Simulation summary

| Crystal | Space group | Case | lab value | Functional | Remark | Result |
|---|---|---|---|---|---|---|
| LiNbO3-type manganese metastannate | - | - | - | GGA-PBEsol | - | formation energy -1.5 eV atom⁻¹ |
| orthorhombic MoFeB2 | Pmc21, orthorhombic | in the unit cell of CrFeB2 | - | WC | - | average DOS within approximately ±0.2 eV of the Fermi level 0.605 states/eV per atom; DOS spin polarization near EF -37.79 %; maximum site-projected spin moment 1.052 μB |
| trigonal CaZn3O4 | P3m1, trigonal | - | - | LAK | - | conduction-band effective mass 0.27 m_0 |
| rhombohedral ordered CdSe0.5Te0.5 | R3m, rhombohedral | (0001) plane strained biaxially by +3% | - | GGA-PBE | - | strain energy per atom 11.61 meV per atom; direction-averaged in-plane stress σip (positive for tension) 1.948 GPa |
| SnGeSe2 | - | sheet, +2.4% biaxial strain in its plane | - | PW91 | - | direction-averaged hole mass mh (harmonic mean) 0.333 m_0; strain energy per atom 7.282 meV per atom; mean in-plane stress (σxx + σyy)/2 (negative in compression) 1.007 N/m |
| InAl7N8 | Cm | +1.6% uniaxial strain along [100], other dimensions held | - | GGA-PBEsol | - | strain energy per atom 2.859 meV per atom; tension-positive uniaxial stress 5.353 GPa |
| trigonal ordered MoS0.25Se1.75 | P3m1, trigonal | - | - | LDA | - | conduction-band effective mass 0.59 m_0 |
| trigonal CdMnTe2 | P3m1, trigonal | - | - | GGA-PBE | not the ground state | atomic volume 34 Å³/atom |
| monoclinic ordered Si0.5Ge0.125Sn0.375 | P2, monoclinic | - | - | PET-OMat-S (machine-learned potential) | - | Debye temperature (elastic) 315.7 K |
| cubic Si4Ge3C | P-43m, cubic | - | - | AM05 | - | N(EF) 0.046 states/eV per atom |
| β-H2CdO2 | - | (0001) plane strained biaxially by -2.4%, remaining dimensions unchanged | - | PBE+D3(BJ) | - | average nearest-neighbor distance ⟨dNN⟩ 1.241 Å; shortest bond length from O to its first coordination sphere 0.975 Å; distance from O to its farthest first-shell neighbor 0.975 Å |
| orthorhombic ordered Sn0.1Si0.4Ge0.5 | Imm2, orthorhombic | - | - | GFN1-xTB (tight binding) | - | bulk elastic modulus 75 GPa |
| monoclinic Sm2NiRuO6 | P21/c, monoclinic | - | - | PBE+U | - | formation energy -2.6 eV atom⁻¹ |
| orthorhombic GeSb2S2Te2 | Imm2, orthorhombic | - | - | PET-OMat-S (machine-learned potential) | without LO-TO splitting | highest optical phonon frequency at Γ 299 cm-1 |
| trigonal TaZrN2 | P3m1, trigonal | - | - | LDA | - | average DOS within approximately ±0.2 eV of the Fermi level 0.723 states/eV per atom; avg. Fermi velocity vF 2.881 10⁵ m/s |
| trigonal ordered Ga0.75Al0.25N | P3m1, trigonal | - | Ga0.75Al0.25N (alloy): optical gap = 4.2 eV (film, nanostructure, 10 K, approximate absorption edge, waveguide layer in GaN quantum dot heterostructure, photoluminescence excitation) | GW (G0W0@PBEsol) | - | computed E_gap 3.4 eV |
| hexagonal LaNi4Au | P-6m2, hexagonal | - | - | MACE-MPA-0 (machine-learned potential) | - | formation energy -0.3 eV atom⁻¹ |
| rhombohedral MgPbO3 | R-3, rhombohedral | at 5 GPa | - | r²SCAN | - | ΔH relative to R3c 24.73 meV per atom |
| monoclinic ordered Ge0.25Si0.75O2 | C2, monoclinic | (001) plane strained biaxially by -0.75% | - | GGA-PBE | - | direction-averaged hole mass mh (harmonic mean) 2.401 m_0; strain energy per atom 0.571 meV per atom; direction-averaged in-plane stress σip (positive for tension) -0.410 GPa |
| rhombohedral BiSbTe3 | R3m, rhombohedral | - | - | r2SCAN+D3(BJ) | doubtful | average DOS within approximately ±0.2 eV of the Fermi level 0.084 states/eV per atom |
| orthorhombic NaLiFe2F6 | Amm2, orthorhombic | [001] axis strained uniaxially by -2% | - | GGA-PBEsol | - | net magnetization 0.8 μ_B/atom |
| trigonal RuCoNiAl6 | P3m1, trigonal | - | - | MACE-MPA-0 (machine-learned potential) | - | softest optical mode frequency at q = 0 (negative if unstable) 72.22 cm-1 |
| trigonal Ga3AlN2P2 | P3m1, trigonal | (11-20) plane strained biaxially by -2% | - | GGA-PBEsol | - | average DOS within approximately ±0.2 eV of the Fermi level 0.070 states/eV per atom; strain energy per atom 8.691 meV per atom; direction-averaged in-plane stress σip (positive for tension) -4.595 GPa |
| tetragonal Nb2CN | P4/mmm, tetragonal | - | - | GGA-PBEsol | - | atomic volume 11 Å³/atom |